Simulation summary

B on the Si site neighboring a N-on-O antisite defect (B_{Si}–N_{O}) in Si₂N₂O (Cmc2₁, no. 36) (most stable geometry for each charge state) was studied in HSE06 (remark: not checked against measurements), where its relaxation volume for q = -1, EF at the VBM equals -4.1 Å3 and its ΔV_rel (q = -1, EF = EC) equals -13.4 Å3.